First-principles data

We ran r²SCAN on Li2PbSiO4 (Pmn21) and found that its energy above competing phases is 26 meV/atom.
Experimentally, YAlO3 (Pnma) has a formation enthalpy of -1813.4 kJ/mol, or -3.7589 eV/atom (perovskite, 298 K). When yttrium orthoaluminate (Pnma) is calculated with r²SCAN, the formation energy is -3.64 eV/atom.